DFT results

Task: estimate the HISS result for V_O with added N near the a-Al2O3/a-InGaZnO4 interface (within non-crystalline Al2O3, 0.4 Å from interface no. 2) (remark: one site in one model; includes a wider rearrangement of the stack; an unsure charge correction; the same calculation in HSE06 missed its lab check).
Answer: +4/+2 CTL referenced to the VBM of amorphous InGaZnO4 2.36 eV

Q: What does r2SCAN+rVV10 give for the band of the C-C stretch of CH bonded to two C and Hf (mixed with the bend of CH bonded to two C and Hf; the highest in wavenumber of 4 such; one mode per cell) at the reacting site after the step O-H* + Hf(MeCp)2Me(OMe) → O-Hf(MeCp)2(OMe)* + CH4 on hydroxylated α-Al2O3(0001) slab bearing 15.3 bridging OH per square nanometer of surface (1.4 nm² supercell) (remark: the product may have lower forms)?
A: The mean internuclear distance r of the bonds taking part in the stretch is 1.413 Å, the Cartesian IFC between the bonded atoms in the bond direction is 29.2 eV/Å² and the share of the assigned vibration in the band is 39 %.

Q: What does r2SCAN with HSE06 band edges give for Sb on Cd's site in zinc-blende CdS in F-43m (remark: a further charge may be stable; a charge may not be stable)?
A: The q_max (stable charge states) is 3 e.

Q: What does harmonic transition-state theory on optB88-vdW//rev-vdW-DF2 give for hfac* → CF3C(O)CC(CF3)O* + H* on the Rh(211) surface (hfac: hexafluoroacetylacetonate) (remark: the same calculation in rev-vdW-DF2 missed its lab check on barriers)?
A: The base-10 logarithm of the forward reaction rate constant in s⁻¹ at 200 °C is 5.0, the base-10 logarithm of the forward reaction rate constant in s⁻¹ at 300 °C is 6.5, the base-10 logarithm of the forward reaction rate constant in s⁻¹ at 400 °C is 7.6 and the log10(k_rev/s⁻¹) at 300 °C, per site at unit coverages is 8.9.

Q: What does r2SCAN+rVV10 give for adsorbed SiH2I2 on bare W(110) (molecular adsorption, coverage 0.88 nm⁻²) (remark: at best metastable, as a reacted form is lower in r2SCAN+rVV10)?
A: The distortion energy of the surface on adsorption is 0.20 eV, the adsorbate distortion energy is 2.50 eV, the interaction energy between the deformed adsorbate and the deformed surface is -6.48 eV, the E_ads,nl (nonlocal dispersion part of the adsorption energy) is -0.67 eV, the adsorption ΔZPE is -0.05 eV and the ω_max of the adsorbate (harmonic) is 1529 cm⁻¹.

Task: estimate the rev-vdW-DF2 result for an ordered monolayer of the alkene C14H28 (Si-H* + R-CH=CH2 → Si-CH2CH2R*, R = dodecyl) on Si(111), with one H on each top Si atom (3.13 molecules per nm², 2 per cell).
Answer: n(gauche) for the tail bonds 0 per cell, average number of molecule–surface bonds 1 per molecule and average C–Si bond length (molecule–surface) 1.92 Å

Task: estimate the a mean-field microkinetic model on r2SCAN+rVV10//rev-vdW-DF2 (worse than guessing on published processes) result for thermal ALD of IrSi on Si-terminated IrSi(011) (b < a < c setting) using Ir(CH2CHCH2)(CO)3 followed by SiH2I2 (doses: 10 Pa for 2 s then 100 Pa for 10 s, with 5 s purges) (remark: this model missed its lab check; growth from the precursor alone may be false; the model has no sink for the precursor's carbon, so any that stays limits growth; some by-products' volatility is assumed; no growth of IrSi, with solid SiC favoured; that may be false, as this functional puts deposition too far uphill).
Answer: net Ir GPC at 200 °C 0.00 atoms/nm² and net Si GPC at 200 °C 0.00 atoms/nm²

Task: estimate the scalar-relativistic LDA result for an isolated pair of neutral Cr and Pd atoms (lowest electronic state found, relative to the separate atoms) (remark: not checked against measurements).
Answer: interaction energy at a separation of 1.2 Å 40.92 eV, interaction energy at a separation of 1.3 Å 24.22 eV, interaction energy at a separation of 1.4 Å 14.16 eV, interaction energy at a separation of 1.5 Å 7.708 eV, interaction energy at a separation of 1.6 Å 3.405 eV and interaction energy at a separation of 1.8 Å -0.797 eV

Task: estimate the PBEsol result for Sc-substituted wurtzite AlN (41.7% cation-site substitution) ((0001)-oriented film at +1% biaxial strain, single Al28Sc20N48 special quasirandom structure) (remark: not checked against measurements).
Answer: low-frequency dielectric constant for E ⊥ c, clamped cell 10.48 and εzz (static, z ∥ c) at constant strain 17.42

Q: What does RPBE ΔSCF on r2SCAN+rVV10 geometries give for a Ru atom (in O2Ru; bonded to 2 O, and to 2 Ru of the surface) of reacted RuO4 (split into O2Ru (on Ru) and 2 × O (on Ru)) on bare Ru(0001) (coverage 0.99 per nm²) (remark: its lab check passed, but had no case like this; other products may be lower; less sure for a transition metal in a compound)?
A: The Ru 3d5/2 core-level binding energy relative to EF (calibrated against one experimental peak) is 280.96 eV and the Ru 3d5/2 binding energy shift relative to the substrate peak is 0.97 eV.

Q: What does r2SCAN on HSE06 geometries give for an oxygen divacancy (V(O)–V(O)) in monoclinic HfO2 (charge -3, spin 1/2, on the O site with 4 Hf at a mean 2.20 Å and the O site with 4 Hf at a mean 2.20 Å, about Ci symmetry, nucleus: O with 3 Hf at 1.99 to 2.38 Å, 4.67 Å from the atom with the most spin, mean of 2 alike)?
A: The CQ(¹⁷O) is -0.44 MHz and the spin density integrated over the atom's Voronoi cell is 0.004 electrons.

Task: estimate the ωB97X-D3(BJ) result for gaseous SnMe2(OMe)2⁻ (doublet, anion of: dimethoxodimethyltin).
Answer: angle between two Sn–O bonds 169 deg

Q: What does PBE0-D3(BJ)//ωB97X-D3(BJ) give for the gas-phase dissociative electron attachment e⁻ + Hf(NH2)(NMe2) → Hf(NH2) + NMe2⁻ (remark: not checked against measurements)?
A: The 0 K thermochemical threshold energy is 3.45 eV.

Q: What does scalar-relativistic ωB97M-V give for a free pair of neutral magnesium and arsenic atoms (lowest electronic state found, relative to the separated-atom limit) (remark: not checked against measurements)?
A: The interaction energy at a separation of 1.8 Å is 3.050 eV, the interaction energy at a separation of 2 Å is 0.916 eV, the interaction energy at a separation of 2.2 Å is 0.062 eV and the interaction energy at a separation of 2.4 Å is -0.303 eV.

Q: What does a collision-limit estimate on CCSD(T)//PBE0-D3(BJ) give for the gas-phase reaction GeCl(NH2)3 → Ge(NH2)3 + Cl (remark: not checked against measurements)?
A: The common logarithm of an upper bound on the high-pressure-limit rate constant in s⁻¹ at 200 °C is -28.8, the common logarithm of an upper bound on the high-pressure-limit rate constant in s⁻¹ at 300 °C is -20.8 and the common logarithm of an upper bound on the high-pressure-limit rate constant in s⁻¹ at 400 °C is -15.2.

Task: estimate the HSE06 result for a-In-Ga-Zn-O (In:Ga:Zn = 4:1:1) containing an O_i defect (at the position where it settles into a peroxide moiety at charge 0, one O threefold coordinated by In at 2.22, 2.30 and 2.30 Å, the other twofold at 2.16 and 2.17 Å) (remark: a learned potential made the glass; not checked against measurements, and a related check on crystals missed; a single hole may be bound too weakly; one site in one model; includes a lasting rearrangement of the glass).
Answer: correlation energy U -0.97 eV

Q: What does transition-state theory on HSE06-D3(BJ)//r2SCAN+rVV10 give for MoO2Cl2 adsorbed on a full inhibitor layer of aniline (bound by aniline + OH* → C6H6N* + H2O; 3.4 per nm²) on OH-terminated amorphous SiO2 (4.1 OH nm⁻²) (1.45 nm² surface unit cell, gas-phase pressure of 10 Pa) (remark: not checked against measurements; one patch of a glass that a learned potential made; the slab has a lower form; with estimated vibrations)?
A: The log₁₀ of the equilibrium fractional surface coverage of the undissociated molecule at 400 °C, reactions excluded is -8.2.

Q: What does transition-state theory on rev-vdW-DF2 on r2SCAN+rVV10 geometries give for one molecule of NH3 on freestanding holey graphene with one carbon hexagon removed and the 6 C atoms bordering the hole exchanged for N (remark: not checked against measurements; rough, by a factor of ten or more; no tunnelling)?
A: The log10(k/s⁻¹) for crossing the permeation barrier, per pore, from the gas at 1 bar and 25 °C is 3.3 and the log10(k/s⁻¹) for crossing the permeation barrier, per pore, from the gas at 1 bar and 400 °C is 4.2.

Q: What does r2SCAN give for beta-Ga2O3 (C2/m) containing 3.2×10²¹ antimony atoms per cubic centimeter in place of 8.33% of its gallium atoms (periodic array of neutral dopants, site beside 6 O, at the undoped r2SCAN lattice, site symmetry m) (remark: not checked against measurements)?
A: The lattice strain along a if the cell were freed is 0.859 %, the lattice strain along b if the cell were freed is 2.054 %, the lattice strain normal to a and b if the cell were freed is 1.119 %, the (Δa/a)/N_dopant is 4.24 Å³ and the calculated strain-induced band-gap shift (dopant lattice strain only) is -0.323 eV.

Task: estimate the HISS result for V_O defect in the interface region of a-HfO2 on a-InGaZn4O7 (0.2 Å into the amorphous HfO2 from interface 1, total charge +2, reaction: H in the O vacancy + H on a nearby anion → the vacancy + H2) (remark: one path at one site in one model; may include a change elsewhere in the stack; not checked against measurements).
Answer: Ea (forward) 1.14 eV, ETS − EFS 1.40 eV and reaction energy -0.26 eV

Q: What does HSE06 give for an O vacancy (charge +1; the missing O was bonded to 1 In, 1 Ga and 2 Zn; nearest metals Ga at 1.6 Å, Zn at 1.9 Å, Zn at 2.3 Å, In at 2.7 Å and Ga at 3.5 Å) in a-In–Ga–Zn–O with cation ratio In:Ga:Zn = 1:3:2 (remark: not checked against measurements; a learned potential made the glass)?
A: The Eq − ½(E_(q−1) + E_(q+1)) (> 0: charge state q never stable) is 0.50 eV.

Task: estimate the transition-state theory on rev-vdW-DF2//r2SCAN+rVV10 result for bis(ethylcyclopentadienyl)ruthenium adsorbed on a full inhibitor layer of trichloro(propyl)silane (bound by Si(nPr)Cl3 + H* → SiC3H7Cl2* + HCl; 2.6 per nm²), less one molecule per cell, on amorphous Si3N4 film surface with NH2 and NH site densities of 4.3 and 4.3 nm⁻², respectively (1.16 nm² surface unit cell, gas-phase pressure of 10 Pa) (remark: not checked against measurements; one patch of a glass that a learned potential made; the slab has a lower form; with estimated vibrations).
Answer: log₁₀ of the equilibrium fractional surface coverage of the undissociated molecule at 250 °C, reactions excluded -8.7

Task: estimate the PBE0-D3(BJ)//ωB97X-D3(BJ) result for the gas-phase reaction Hf(CH3)2Cp2 + Si(NH2)4 → Hf(CH3)(NH2)Cp2 + Si(CH3)(NH2)3 (second reactant: a molecular model of an amino group; surface modeled: silicon nitride) (remark: not checked against measurements).
Answer: reaction enthalpy ΔHr (298 K) -35.7 kJ mol⁻¹

Q: What does LAK ΔSCF on r2SCAN geometries give for a Zn atom (with a share of the trapped electrons; neighbours O at 1.91 and 2.03 Å; nearest metal Ga at 2.50 Å; 1.75 Å from the defect) at an O vacancy (charge 0; the missing O was bonded to 1 Ga and 3 Zn; nearest metals Zn at 1.7 Å, Ga at 1.8 Å, Zn at 2.2 Å, Zn at 3.3 Å and Zn at 3.5 Å) in low-density amorphous InGaZnO4 (5.53 g/cm³) (remark: not checked against measurements; a learned potential made the glass)?
A: The Zn 2p core-level shift (CLS) from the mean Zn binding energy in the pristine film is 0.09 eV.